DFT results

When the reaction Ir(C2H4)2(acac)* + O* → Ir(CH3C(O)CHC(CH2)O)(C2H4)2* + OH* on Ir(100) (acac: acetylacetonate) is calculated with harmonic transition-state theory on RPBE//rev-vdW-DF2, the log10 of the forward rate constant in s⁻¹ (200 °C, per site at unit coverages) is 4.2, the log10 of the forward rate constant in s⁻¹ (300 °C, per site at unit coverages) is 5.5 and the log10 of the forward rate constant in s⁻¹ (400 °C, per site at unit coverages) is 6.4.